First-principles data

1. SnGaLa (space group P3m1), (01-11)-oriented surface: r2SCAN+rVV10 surface energy 0.95 J/m2
2. A15 Ta3Sb, (110)-oriented surface: r2SCAN+rVV10 surface energy 2.39 J/m2
3. alpha-GeTe (space group R3m), (0001)-oriented surface: r2SCAN+D4 (remark: may be polar) surface energy 0.35 J/m2
4. Al2Zn2O5 (space group R3m), (11-20)-oriented surface: DFT-r2SCAN surface energy 1.20 J/m2
5. TaTi4N4 (space group I4/m), (310)-oriented surface: DFT (LDA) surface energy 2.04 J/m2
6. IrZrAs (space group Pnma), (112)-oriented surface: DFT-r2SCAN surface energy 1.40 J/m2
7. Ti2ZrS (space group P4_2/n), (121)-oriented surface: DFT-r2SCAN surface energy 1.62 J/m2
8. PdSiS3 (space group C2/m), (20-1)-oriented surface: r2SCAN+rVV10 surface energy 0.17 J/m2
9. TiCa4N4 (space group P-1), (-113)-oriented surface: DFT-r2SCAN surface energy 1.10 J/m2
10. Be2AuRh (space group Fm-3m), (111)-oriented surface: DFT-r2SCAN surface energy 1.75 J/m2
11. Cs2NiO2 (space group I4/mmm), (001) surface: r2SCAN+U surface energy 0.17 J/m2
12. Pd6Te (space group R-3m), (10-17)-oriented surface: r2SCAN+rVV10 surface energy 1.50 J/m2
13. ilmenite TiFeO3 (space group R-3), (10-14)-oriented surface: DFT-r2SCAN surface energy 0.87 J/m2
14. GaCdSbS (space group Pmn2_1), (010)-oriented surface: r2SCAN+rVV10 surface energy 0.49 J/m2
15. Ta8BiLa7O8N16 (space group Fmm2), (110)-oriented surface: DFT-r2SCAN surface energy 1.79 J/m2
16. ordered Sc4.5In1.5N (space group P4/mmm), (001)-oriented surface: r2SCAN+rVV10 surface energy 1.41 J/m2
17. Cu2Ni3La (space group P6/mmm), (11-21)-oriented surface, non-spin-polarized: DFT-PBEsol surface energy 1.75 J/m2
18. Al9Nb7 (space group P4/mmm), (100)-oriented surface: DFT-r2SCAN surface energy 1.97 J/m2
19. beta-SbBr3, (201)-oriented surface: r2SCAN+rVV10 surface energy 0.15 J/m2
20. LaPd3O4 (space group Pm-3n), (221) surface: DFT-r2SCAN surface energy 1.34 J/m2
21. Sc3TiO6 (space group R-3), (11-20) surface: r2SCAN+rVV10 surface energy 1.53 J/m2
22. Fe2Co3Ge (space group P-3m1), (10-13) surface: RPBE surface energy 1.72 J/m2
23. Ni5Ge3 (space group C2/c), (33-1)-oriented surface, non-spin-polarized: DFT-r2SCAN surface energy 1.47 J/m2
24. BaNd2ZnO5 (space group I4/mcm), (111) surface: r2SCAN+rVV10 surface energy 1.37 J/m2